Computed values

Task: estimate the LDA result for 3R-WS2 [R3m] (+4.5% biaxial strain parallel to (0001)).
Answer: energy difference ΔE with respect to the unstrained lattice 61.57 meV atom⁻¹ and avg. in-plane stress (+ = tension) 12.23 GPa

Q: What does r²SCAN give for HfSiC2 [P3m1] (uniaxial strain ∥ [0001]: -1%)?
A: The energy difference ΔE with respect to the unstrained lattice is 0.746 meV atom⁻¹ and the stress along the uniaxial loading direction (positive for tension) is -1.751 GPa.

Task: estimate the r2SCAN-L result for marcasite-type RuN2 (uniaxial strain ∥ [001]: +3%).
Answer: energy difference ΔE with respect to the unstrained lattice 8.283 meV atom⁻¹ and stress along the uniaxial loading direction (positive for tension) 9.817 GPa

Q: What does PET-OMat-S (machine-learned potential) give for Ba3P2O2Se6 [P-3m1] (-1.5% biaxial strain in the (0001) plane)?
A: The energy difference ΔE with respect to the unstrained lattice is 1.862 meV atom⁻¹ and the avg. in-plane stress (+ = tension) is -0.715 GPa.

Task: estimate the N12 result for Ba4SeS2Te [Pmmm] (uniaxial strain ∥ [001]: +1.5%).
Answer: energy difference ΔE with respect to the unstrained lattice 1.102 meV atom⁻¹ and stress along the uniaxial loading direction (positive for tension) 0.723 GPa

Task: estimate the PET-MAD-S 1.6 (machine-learned potential) result for Ca2VAsO7 [Cm] (uniaxial strain ∥ [100]: -0.5%).
Answer: energy difference ΔE with respect to the unstrained lattice 0.123 meV atom⁻¹ and stress along the uniaxial loading direction (positive for tension) -0.532 GPa

Task: estimate the r²SCAN result for rhombohedral Al4C3 (uniaxial strain ∥ [11-20]: +2%).
Answer: energy difference ΔE with respect to the unstrained lattice 4.115 meV atom⁻¹ and stress along the uniaxial loading direction (positive for tension) 5.758 GPa

Q: What does PET-OMAD-S (machine-learned potential) give for W8NbMo [P-1] (-1.5% biaxial strain parallel to (001))?
A: The energy difference ΔE with respect to the unstrained lattice is 9.740 meV atom⁻¹ and the avg. in-plane stress (+ = tension) is -6.707 GPa.

Q: What does PBEsol give for InAl3N4 [R3m] (+3.6% biaxial strain parallel to (0001))?
A: The energy difference ΔE with respect to the unstrained lattice is 34.21 meV atom⁻¹ and the avg. in-plane stress (+ = tension) is 12.55 GPa.

Task: estimate the r²SCAN result for BaB2GeO6 [R-3] (+0.75% uniaxial strain along [0001]).
Answer: energy difference ΔE with respect to the unstrained lattice 0.154 meV atom⁻¹ and stress along the uniaxial loading direction (positive for tension) 0.581 GPa

Task: estimate the MS-B86bl result for GaAl2P3 [I-4m2] (-2% biaxial strain parallel to (001)).
Answer: energy difference ΔE with respect to the unstrained lattice 6.884 meV atom⁻¹ and avg. in-plane stress (+ = tension) -2.688 GPa

Task: estimate the LDA result for Ga2PSb [R3m] (+2.4% biaxial strain in the (0001) plane).
Answer: energy difference ΔE with respect to the unstrained lattice 12.03 meV atom⁻¹ and avg. in-plane stress (+ = tension) 3.200 GPa

Task: estimate the EAM (force field) result for Pd2Ni [I4/mmm] (uniaxial strain ∥ [001]: +3%).
Answer: energy difference ΔE with respect to the unstrained lattice 2.882 meV atom⁻¹ and stress along the uniaxial loading direction (positive for tension) 2.363 GPa

Task: estimate the LDA result for hexagonal GaN (applied [0001]–[1-100] shear of +3%).
Answer: energy difference ΔE with respect to the unstrained lattice 2.927 meV atom⁻¹ and shear stress σ_s 2.716 GPa

Task: estimate the PBEsol+D3(BJ) result for hexagonal La2O3 [P-3m1] (+3% uniaxial strain along [11-20]).
Answer: energy difference ΔE with respect to the unstrained lattice 4.491 meV atom⁻¹ and stress along the uniaxial loading direction (positive for tension) 3.183 GPa

Task: estimate the PBEsol result for orthorhombic LaTaO4 (+3% biaxial strain parallel to (100)).
Answer: energy difference ΔE with respect to the unstrained lattice 15.21 meV atom⁻¹ and avg. in-plane stress (+ = tension) 5.727 GPa